Simulation summary

amorphous InGaZnO4 of low density (5.53 g/cm³), Zn atom (bonded to 4 O; 3.97 Å from the defect) at an O vacancy holding one H (charge +1; as H on metal; the missing O was bonded to 1 In and 2 Zn; nearest metals Zn at 1.5 Å, Zn at 1.6 Å, In at 2.5 Å, Ga at 2.9 Å and Zn at 3.4 Å) / HSE06 on r²SCAN geometries (remark: such values missed their lab check; a learned potential made the glass) / quadrupole coupling C_Q of ⁶⁷Zn 19.9 MHz
amorphous phase of In-Ga-Zn-O with 1:2:1 cation stoichiometry, Zn atom (bonded to 5 O; 2.48 Å from the defect) at interstitial H (charge -1; as a hydroxyl; nearest metals Ga at 2.4 Å, Zn at 2.5 Å, Zn at 2.5 Å, In at 2.6 Å and Ga at 2.8 Å) / HSE06 on r²SCAN geometries (remark: such values missed their lab check; a learned potential made the glass; metals trap two of the electrons, and in HSE06 such forms are almost never as stable as charge +1; the sign means little, as η is near 1) / quadrupole coupling C_Q of ⁶⁷Zn -22.9 MHz
amorphous phase of In-Ga-Zn-O with 1:3:6 cation stoichiometry, Zn atom (bonded to 4 O; 2.87 Å from the defect) at interstitial H (charge -1; as H on metal; nearest metals Zn at 1.6 Å, Ga at 2.4 Å, Zn at 2.8 Å, Zn at 2.9 Å and Zn at 3.0 Å) / HSE06 on r²SCAN geometries (remark: such values missed their lab check; a learned potential made the glass; usually not the lowest form at this charge) / quadrupole coupling C_Q of ⁶⁷Zn -21.5 MHz
amorphous Ga-Zn oxide (Ga:Zn = 1:5), Zn atom (bonded to 3 O; to 4 O without the defect; 2.63 Å from the defect) at an O vacancy holding one H (charge +1; as H on metal; the missing O was bonded to 1 Ga and 2 Zn; nearest metals Ga at 1.9 Å, Zn at 2.0 Å, Zn at 2.6 Å, Zn at 2.8 Å and Zn at 2.9 Å) / HSE06 on r²SCAN geometries (remark: such values missed their lab check; a learned potential made the glass; includes a lasting rearrangement of the glass) / quadrupole coupling C_Q of ⁶⁷Zn 52.6 MHz
amorphous phase of In-Ga-Zn-O with 2:1:2 cation stoichiometry, Zn atom (bonded to 4 O; 3.73 Å from the defect) at interstitial H (charge +1; as a hydroxyl; nearest metals Zn at 2.4 Å, Zn at 2.5 Å, In at 2.8 Å, Ga at 3.0 Å and In at 3.1 Å) / HSE06 on r²SCAN geometries (remark: such values missed their lab check; a learned potential made the glass) / quadrupole coupling C_Q of ⁶⁷Zn -23.2 MHz
amorphous ternary oxide containing indium and zinc in a mole ratio of 1 to 1, Zn atom (bonded to 4 O; 2.80 Å from the defect) at interstitial H (charge -1; as a hydroxyl; nearest metals Zn at 2.5 Å, In at 2.6 Å, In at 2.7 Å, Zn at 2.8 Å and In at 2.8 Å) / HSE06 on r²SCAN geometries (remark: such values missed their lab check; a learned potential made the glass; it may ionize in a larger cell; metals trap two of the electrons, and in HSE06 such forms are almost never as stable as charge +1; includes a lasting rearrangement of the glass) / quadrupole coupling C_Q of ⁶⁷Zn 31.2 MHz
amorphous ternary oxide containing indium and zinc in a mole ratio of 1 to 3, Zn atom (with a share of the trapped electrons; neighbours O at 2.00, 2.01 and 2.28 Å; nearest metal Zn at 2.59 Å; 1.69 Å from the defect) at an O vacancy (charge 0; the missing O was bonded to 1 In and 3 Zn; nearest metals Zn at 1.7 Å, Zn at 1.9 Å, In at 2.2 Å, Zn at 2.4 Å and Zn at 3.1 Å) / r2SCAN (remark: such values missed their lab check; a learned potential made the glass; it may ionize in a larger cell) / quadrupole coupling C_Q of ⁶⁷Zn 20.3 MHz / field-gradient asymmetry η 0.43
amorphous phase of In-Ga-Zn-O with 1:1:4 cation stoichiometry, Zn atom (bonded to 4 O at 1.91 to 2.00 Å), undefected host, quenched structure no. 4 / r²SCAN with semicore states (remark: such values missed their lab check; a learned potential made the glass) / quadrupole coupling C_Q of ⁶⁷Zn 24.1 MHz
amorphous In-Zn oxide (In:Zn = 1:2), Zn atom (bonded to 4 O; 3.03 Å from the defect) at interstitial H (charge +1; as a hydroxyl; nearest metals Zn at 2.3 Å, Zn at 2.4 Å, In at 2.4 Å, Zn at 2.4 Å and In at 2.8 Å) / HSE06 on r²SCAN geometries (remark: such values missed their lab check; a learned potential made the glass; the sign means little, as η is near 1) / quadrupole coupling C_Q of ⁶⁷Zn 23.4 MHz
amorphous ternary oxide containing gallium and zinc in a mole ratio of 1 to 2, Zn atom (bonded to 4 O; 3.54 Å from the defect) at interstitial H (charge +1; as a hydroxyl; nearest metals Zn at 2.3 Å, Ga at 2.4 Å, Ga at 2.8 Å, Zn at 3.0 Å and Zn at 3.1 Å) / r2SCAN (remark: such values missed their lab check; a learned potential made the glass; includes a lasting rearrangement of the glass) / quadrupole coupling C_Q of ⁶⁷Zn -4.9 MHz / field-gradient asymmetry η 0.78
amorphous phase of In-Ga-Zn-O with 4:1:1 cation stoichiometry, Zn atom (bonded to 4 O; 3.62 Å from the defect) at an O vacancy (charge 0; the missing O was bonded to 2 In and 2 Ga; nearest metals Ga at 1.5 Å, Ga at 1.7 Å, In at 2.3 Å, In at 2.4 Å and Ga at 3.4 Å) / HSE06 on r²SCAN geometries (remark: such values missed their lab check; a learned potential made the glass; the structure isn't a minimum in HSE06; the sign means little, as η is near 1) / quadrupole coupling C_Q of ⁶⁷Zn -25.3 MHz
amorphous phase of In-Ga-Zn-O with 3:1:2 cation stoichiometry, Zn atom (bonded to 4 O; 3.76 Å from the defect) at an O vacancy holding one H (charge +1; as H on metal; the missing O was bonded to 3 In; nearest metals In at 2.0 Å, In at 2.3 Å, In at 2.5 Å, Zn at 3.6 Å and In at 3.7 Å) / r2SCAN (remark: such values missed their lab check; a learned potential made the glass) / quadrupole coupling C_Q of ⁶⁷Zn 26.1 MHz / field-gradient asymmetry η 0.17